Crystal  Symmetry  System  Functional  Work function [eV]
La2Pd2Au3  C2/m  (001) surface plane, 20.1 Å thick  DFT-r2SCAN  4.39
HfWO4  -  (100) film, about 10 Å thick ({110} on the underlying tetragonal axes)  DFT (LDA)  5.12